Simulation summary

crystal & space group & functional & remark & orientationally averaged effective hole mass (harmonic average) [m_0] \\
\hline
Sn4S6TeSe & P1 & r2SCAN+D3(BJ) & doubtful & 0.785 \\